DFT results

PBEsol, harmonic run on calcium copper antimonide (CaCuSb) (P6_3/mmc), element: Sb finished: lowest Γ-point optical phonon frequency (PBEsol, negative if imaginary) = 37 cm^-1, highest Γ-point phonon frequency without LO-TO splitting (PBEsol) = 221 cm^-1, minimum phonon wavenumber over wave vectors that double the unit cell (DFT-PBEsol, negative when imaginary) = 44 cm^-1, PBEsol minimum phonon frequency ω_min (negative if imaginary, otherwise set to 0) = 0 cm^-1, upper edge of the PBEsol phonon spectrum = 222 cm^-1, PBEsol mean phonon frequency ⟨ω⟩ = 134 cm^-1
r2SCAN meta-GGA run on barium molybdenum telluride (BaMo3Te3) (P6_3/m) finished: formation energy = -0.7 eV/atom